Computed values

Calculations on ScNi5 (space group P6/mmm) (under +2.25% shear between [1-100] and [11-20]) with GGA-PBEsol yield a calculated electronic band gap of 0.00 eV. With r2SCAN+rVV10, we obtain for HI (space group Fm-3m) (P = 1.5 GPa) a lattice parameter along the a axis of 5.230 angstrom, a mass density of 5.939 g/cm³, a mean distance to the closest neighbouring atom of 2.615 angstrom and a mean distance between the iodine site and the 6 closest atoms of 2.615 angstrom. As measured, HI (phase not stated) at ambient pressure has a density of 3.58 g/cm³ (corrected to 0 K). With r²SCAN, we obtain for BaGe4O9 (space group P321) (+1.6% biaxial strain in the (11-20) plane) a strain energy Es of 3.733 meV per atom and a mean in-plane normal stress in the tension-positive convention of 2.784 GPa. With HSE, we obtain for K2NaYCl6 (space group R-3) a calculated lowest direct band-gap energy E_dir of 6.741 eV and a median of the optical transition energies of 11.15 eV.